Q: What does GGA-PBEsol give for O diffusion along the Σ5(210)[001] symmetric tilt GB in bcc Mo (remark: the same calculation in r2SCAN missed its lab check)?
A: The E_segr vs the solute in its ground-state site in bulk Mo (<0 = bound) is -2.63 eV.